compound, system, method, remark, C_Q(⁷¹Ga) [MHz], asymmetry ηQ of the quadrupole coupling tensor
amorphous form of InGaZnO₄, "Ga atom (bonded to 4 O; 3.19 Å from the defect) at an O vacancy (charge 0; the missing O was bonded to 1 In, 1 Ga and 1 Zn; nearest metals Ga at 1.8 Å, In at 2.1 Å, Zn at 2.4 Å, Ga at 2.8 Å and Ga at 3.2 Å)", r2SCAN meta-GGA, such values missed their lab check; a learned potential made the glass; it may ionize in a larger cell, -18.7, 0.68